Computed values

When Ti4CaBa3O10 [No. 139] is calculated with MACE-MPA-0 (machine-learned potential), the volume is 14.6 Å³ per atom.
We ran PET-OMAD-S+D3(BJ) (machine-learned potential) on O1-NiO2 [P-3m1] (-3% uniaxial strain along [0001]) and found that its volume is 9.5 Å³ per atom.